compound, symmetry, case, functional, V/N [Å³ per atom]
Mo5TaW2, I4/mmm, -, PET-OMat-S (machine-learned potential), 16.1
BiCd4P2Rb, R-3m, -, HSE06 hybrid DFT, 28.4
CaLaPdRh, C2, -, HISS, 23.7
Mo6NbTi, Amm2, -, SOGGA, 15.4
ZrTaAlC, P-6m2, -, MACE-MPA-0 (machine-learned potential), 15.7
Sc3Ni, Immm, -, BEEF-vdW, 20.1
C2NO3Y6, C2/m, under an applied pressure of 6 GPa, DFT-LDA, 13.6
FH4Li5, R-3m, -, GGA-PBEsol, 8.0